Simulation summary

## adsorption system SiHOC(CH3)(CHC(CH3)(O)) on ruthenium (0001)
r2SCAN+rVV10//rev-vdW-DF2 results
remark: the same calculation in rev-vdW-DF2 missed its lab check
formation energy (against CH4(g), H2O(g), SiH4(g) and H2(g)): 2.21 eV

## O2 interstitial in melt-quenched amorphous InGaZnO4 (quench rate: 270 K/ps), site beside a cavity, triplet O2 when q = 0, no metal–O bond at either end, n-type limit with E_F at the CBM, vs. O2 gas
r²SCAN results
remark: a learned potential made the glass; not checked against measurements, and a related check on crystals missed; without dispersion; one site in one model
formation energy (charge 0): -0.15 eV
formation energy (charge -1): -0.24 eV
formation energy (charge -2): -0.39 eV

## adsorbed C2 on Mo(110) with preadsorbed O at 14.3 atoms/nm², slab cell with a surface area of 1.12 nm²
r2SCAN+rVV10//rev-vdW-DF2 results
remark: the same calculation in rev-vdW-DF2 missed its lab check on clean surfaces; the surface itself rearranges; the layer rearranges into a higher form than its reference, and a lower one may exist; an adsorbed atom has sunk below the surface; the search may have missed a lower arrangement of the layer
formation energy (against CH4(g) and H2(g)): 5.25 eV
change in adsorption energy from the clean surface (positive if weaker): 3.48 eV

## V_O in amorphous Ga-Zn-O (Ga:Zn = 1:2 at. ratio), site-averaged (4 sites), O site coordinated by 2 Ga + 1 Zn, E_F = E_CBM, reference ½O2
HSE06 results
remark: a learned potential made the glass; not checked against measurements
formation energy (charge 0): 3.83 eV